[r2SCAN+rVV10] AcBaSbTe in R3m, no. 160: effective mass of conduction electrons within the a–b plane = 0.31 m₀, m_e* along c = 0.32 m₀
[r2SCAN+rVV10] C9H12BrNO3S in P-1, no. 2: electron effective mass along an axis tilted 19 degrees from [110] = 5.5 m₀, electron effective mass along an axis tilted 20 degrees from [1−1−1] = 7.0 m₀, electron effective mass along an axis tilted 8 degrees from [101] = 33 m₀
[r2SCAN meta-GGA] MgGe(SO4)3 in R3c: effective mass of conduction electrons within the a–b plane = 0.52 m₀, m_e* along c = 0.38 m₀
[r2SCAN+U] AgZnCo2F8 in Cmmm: m_e* along c = 7.7 m₀, electron effective mass along b = 25 m₀, electron effective mass along [100] = 48 m₀
[r2SCAN meta-GGA] Co3(C4O4)2(OH)2 in C2/m, no. 12: electron effective mass along an axis tilted 28 degrees from [101] = 9.7 m₀, electron effective mass along b = 11 m₀, electron effective mass along an axis tilted 2 degrees from [10−1] = 16 m₀
[r2SCAN+rVV10] C10H9Cl2NO3 in P-1, no. 2: effective electron mass at 9° to the a* axis = 2.1 m₀, m_e* at 9° from b = 5.9 m₀, electron effective mass at 7° from c* = 49 m₀
[r2SCAN meta-GGA] KO8S2Sc in C2/m, no. 12: electron effective mass along b = 1.4 m₀, electron effective mass along [100] = 9.5 m₀
[r2SCAN meta-GGA] InO6Sr2Ta in C2/m, no. 12: electron effective mass at 24° from c* = 0.62 m₀, electron effective mass along b = 0.68 m₀, electron mass 24° off the a-axis = 0.71 m₀